Calculated properties

Measurements on SrMoO3 (Pm-3m) find a formation enthalpy of -306 kcal/mol (298 K). When orthorhombic SrMoO3 is calculated with r2SCAN meta-GGA, the formation energy from the elements is -2.64 eV/atom.

When Sc4PtTe in P21/m, #11 is calculated with r2SCAN meta-GGA (remark: the magnetic order is undecided), the net spin moment is 0.07 Bohr magnetons per atom.

We ran r2SCAN+U on SrV3O7 in Pmmn, #59 and found that its K0 is 53 GPa.

Measurements on PbSnS2 (Pnma) find an optical gap of 1.05 eV. Measurements on PbSnS2 (teallite, Pnma) find a density of 6.4 g/cm³. When PbSnS2 in Pmc21 is calculated with HSE06+D3, the calculated smallest direct band-gap energy Eg,dir is 1.46 eV, the calculated band gap in the presence of spin-orbit coupling is 0.69 eV, the ρ is 6.75 g/cm3 and the energy relative to competing phases is -3 meV per atom.

We ran r2SCAN meta-GGA on BaGaF5 in P212121, #19 and found that its ρ is 5.14 g/cm3, its energy relative to competing phases is -77 meV per atom and its cohesive energy per atom is 4.85 eV/atom.

We ran HSE06+D3 on Sc3BO6 in Pnma, #62 and found that its calculated band gap is 6.18 eV.

When Ca2BiVO6 in Cmc21 is calculated with r2SCAN meta-GGA, the modulus of elasticity in shear is 32 GPa and the E-modulus is 82 GPa.

We ran r2SCAN+rVV10 on the (100) surface of wurtzite-derived Mg2SbN3 in Cmc21 and found that its electron affinity Eea calculated with a semilocal XC functional is 2.89 eV and its ionization energy (IE) calculated with a semilocal XC functional is 5.01 eV.